Simulation summary

At the DFT (r2SCAN) level, a neutral vacancy on the mercury sublattice (VHg) (4-fold site) in Hg2TeBr3 [P2_1/c, no. 14] (24-atom supercell, referenced to the pure elements) (remark: doubtful: it includes the strain energy of another functional's geometry) shows a formation energy E_f of 1.64 eV.

According to AM05, a neutral indium-on-selenium antisite (InSe) (3-fold site) in yttrium indium selenide (YInSe2) [R3m, no. 160] (28-atom supercell, referenced to the pure elements) (remark: doubtful: it includes the strain energy of another functional's geometry) has a formation energy E_f of 3.45 eV.